Q: What does PET-MAD corrected by r2SCAN, by classical dynamics give for B₅N₃O₃ (Ama2) (temperature: 1600)?
A: The linear thermal expansivity α averaged over 300–1600 K in molecular dynamics with a DFT-corrected ML force field is 26.7 10⁻⁶/K.